r²SCAN+rVV10 predicts that initially clean Ir(111) after adsorption of 3.9 F atoms per nm² (0.76 nm² supercell) (remark: from a provisional projection) has a mean ICOHP of the intact back bonds to Ir before the modification (surface Ir bonded to 1 F of the added atoms) of -1.53 eV and a mean ICOHP of the intact back bonds to Ir after the modification (surface Ir bonded to 1 F of the added atoms) of -1.44 eV.